According to optB88-vdW, Al$_2$Ga$_2$P$_3$Sb (R3m) (shear strain of +6.75% between the [0001] and [1$\bar{1}$00] directions) (remark: doubtful: the gap is so narrow that the bands may be crossed or inverted) has a theoretical smallest direct gap of 0.115 eV.
According to MS2, CuZnAlSe3 (Cm) has a theoretical smallest direct gap of 0.914 eV.
At the DD-r2SCANH level, ScMgNO (Pmma) shows a theoretical smallest direct gap of 4.160 eV.
At the DFT-PBEsol level, SnCdAgNaO$_4$ (I$\bar{4}$) (remark: doubtful: the gap is so narrow that the bands may be crossed or inverted) shows a theoretical smallest direct gap of 0.233 eV.
At the RS-DDH level, Li2TiI6 (R-3) (cell parameters taken from Li2HfI6) shows a theoretical smallest direct gap of 2.211 eV.
According to GW (G0W0@HSE06), magnesium zinc telluride (MgZn$_5$Te$_6$) (P3m1) has a theoretical smallest direct gap of 2.745 eV.
At the HISS+SOC level, Pb3CdTeSSe2 (Amm2) (remark: doubtful: the gap is so narrow that the bands may be crossed or inverted) shows a theoretical smallest direct gap of 0.496 eV.
According to mBJ, zirconium tin oxide (ZrSnO$_4$) (Cmmm) has a theoretical smallest direct gap of 3.710 eV.